DFT results

Ti<sub>3</sub>C<sub>2</sub>O (space group #12), (010)-oriented surface, 9.1 Å film
functional: HISS
DOS near E<sub>F</sub> (about ±0.2 eV): 0.223 states/eV per atom

VIr2 (space group I41/amd), (001) surface, 11.5 Å film
functional: r2SCAN+D3(BJ)-ATM
DOS near E<sub>F</sub> (about ±0.2 eV): 0.785 states/eV per atom
spin polarization ratio near the Fermi energy: 26.15 %
largest atomic spin magnetic moment: 1.062 Bohr magnetons

Mn2Si2Y(100) (space group I4/mmm), 5.8 Å thick film
functional: optB86b-vdW
DOS near E<sub>F</sub> (about ±0.2 eV): 0.793 states/eV per atom
spin polarization ratio near the Fermi energy: -37.62 %
largest atomic spin magnetic moment: 2.556 Bohr magnetons

calcium ruthenium arsenide CaRu<sub>2</sub>As<sub>2</sub> (space group #139), (100)-oriented surface, 8.3 Å film
functional: WC
DOS near E<sub>F</sub> (about ±0.2 eV): 0.592 states/eV per atom

Fe2PdAl2B2 (space group Cmmm), (100) surface, 5.8 Å film
functional: r2SCAN
DOS near E<sub>F</sub> (about ±0.2 eV): 0.440 states/eV per atom
spin polarization ratio near the Fermi energy: -28.81 %
largest atomic spin magnetic moment: 2.192 Bohr magnetons

tungsten molybdenum silicide WMo<sub>2</sub>Si<sub>6</sub> (space group #69)
functional: HSE06
DOS near E<sub>F</sub> (about ±0.2 eV): 0.051 states/eV per atom

Nb-Zn-Al compound Nb<sub>2</sub>ZnAl<sub>3</sub> (space group #194), (10-10)-oriented surface, 8.9 Å film
functional: PBEsol
DOS near E<sub>F</sub> (about ±0.2 eV): 0.574 states/eV per atom

BaMnIrAs2 (space group I-4m2)
functional: r2SCAN
remark: not the ground state
DOS near E<sub>F</sub> (about ±0.2 eV): 0.598 states/eV per atom
spin polarization ratio near the Fermi energy: 36.11 %
largest atomic spin magnetic moment: 3.631 Bohr magnetons

MgZnIn, (11-20) film, about 9 Å thick
functional: HSE12+SOC
remark: doubtful
DOS near E<sub>F</sub> (about ±0.2 eV): 0.399 states/eV per atom

Ba-Pt-Zn compound BaPt<sub>2</sub>Zn<sub>2</sub> (space group #139), (100)-oriented surface, 10.8 Å film
functional: r2SCAN
remark: doubtful
DOS near E<sub>F</sub> (about ±0.2 eV): 0.310 states/eV per atom

Ti-Co-Al compound Ti<sub>3</sub>Co<sub>5</sub>Al<sub>2</sub> (space group #123), (101)-oriented surface, 11.4 Å film
functional: r2SCAN
remark: doubtful
DOS near E<sub>F</sub> (about ±0.2 eV): 0.395 states/eV per atom
spin polarization ratio near the Fermi energy: 36.37 %
largest atomic spin magnetic moment: 1.346 Bohr magnetons

Ti-Mo-Pt compound Ti<sub>3</sub>MoPt (space group #63)
functional: TM
DOS near E<sub>F</sub> (about ±0.2 eV): 0.744 states/eV per atom